N12 run on Tl4H4Te3Se [No. 1] finished: electron effective mass m* = 0.21 mₑ